Calculated properties

With r²SCAN, we obtain for cubic ZrC (Fm-3m, #225) (under (111)[11-2] shear, all other stress components relaxed) a normal strain εn across the shear plane at γ = 1.4% of 0.0 %, a normal strain εn across the shear plane at γ = 3.5% of 0.1 %, a normal strain εn across the shear plane at γ = 7% of 0.4 %, a normal strain εn across the shear plane at γ = 10.5% of 0.9 % and a normal strain εn across the shear plane at γ = 14% of 1.5 %.

With r2SCAN+rVV10 on r2SCAN geometries, we obtain for (111) cleavage through a layer of substitutional Ni on Rh sites in cubic Rh (Fm-3m, #225) (1 Ni per 4 primitive in-plane unit cells (planar density 4.0 × 10¹⁴ cm⁻²), electrically neutral cell, fracture plane between layers initially 2.19 Å apart) (remark: the same calculation in r2SCAN missed its lab check; r2SCAN probably overstates the clean faces' magnetism) an E_seg per Ni atom (bulk → relaxed cleavage surface, negative values weaken cohesion) of -0.18 eV and a relative change in relaxed W_sep vs. the pure crystal of -2.2 %.

Calculations on the Al monomer at an A step (square microfacet) on Zr(0001) with transition-state theory on r2SCAN+rVV10 with PBEsol's prefactor (remark: this method missed its lab check on barriers; the slab's magnetism may be an artefact) yield a step-down hop rate per path at 25 °C of 9.7e-09 s⁻¹, a step-down hop rate per path at 100 °C of 0.00014 s⁻¹, a step-down hop rate per path at 250 °C of 8.1 s⁻¹ and a step-down hop rate per path at 400 °C of 3500 s⁻¹.

Calculations on dissociation of adsorbed Ir(CH2CH)(acac) into adsorbed Ir(CH2CH) and adsorbed acetylacetonate on the (100) surface of Ir (acac: acetylacetonate) with rev-vdW-DF2 yield a dTS(Ir-O), breaking bond of 2.42 Å, a ν‡ (magnitude of the imaginary frequency, fixed slab) of 66 1/cm, a q_ads(TS), net Bader charge of -0.43 e and a ZPVE correction to the forward barrier height of -0.03 eV.

With HSE, we obtain for a substitutional Mg impurity at the Al site complexed with a substitutional Mg impurity at the Al site in 2H-AlN (charge -1, spin 1/2, about Cs symmetry, nucleus: Mg with 4 N at 2.00 to 2.07 Å, part of the defect, 2.07 Å from the atom with the most spin) an e²qQ/h for ²⁵Mg of 9.48 MHz, a quadrupolar asymmetry parameter ηQ of 0.76, an atomic spin population (Voronoi partitioning) of 0.009 electrons, an integrated s spin density inside the atomic PAW sphere of -0.002 electrons, a p-projected spin magnetization within the atom's PAW sphere of 0.003 electrons and a d contribution to the site's PAW-sphere spin magnetisation of 0.003 electrons.

Calculations on gaseous Y(NEtMe)2(OH) (name: bis(ethylmethylamido)(hydroxo)yttrium) with binary-encounter-Bethe (BEB) theory on G0W0 levels//ωB97X-D3(BJ) (remark: not checked against measurements) yield an electron-impact TICS at 8 eV of 0.136 Å², an electron-impact TICS at 10 eV of 1.03 Å², an electron-impact TICS at 12 eV of 2.41 Å², an electron-impact TICS at 15 eV of 5.72 Å², an electron-impact TICS at 20 eV of 12.5 Å² and an electron-impact TICS at 30 eV of 21.9 Å².

Calculations on the aqueous cleavage of the Si-O bond of Si(OH)3-OH by water (helped by HF) (3 further explicit waters, etchant at 1 mol/L, an alternative to the lowest path found, associative path) with PBE0-D3(BJ)/SMD//B3LYP-D4 (remark: this method missed its lab check) yield a ΔG‡(25 °C, largest rise from reactants or any earlier minimum) of 83.2 kJ mol⁻¹.

With binary-encounter-Bethe (BEB) theory on G0W0 levels//ωB97X-D3(BJ), we obtain for gaseous Si(SiH3)3 (name: tris(silyl)silicon) (remark: not checked against measurements) a position of the maximum in the electron ionisation cross-section of 56 eV.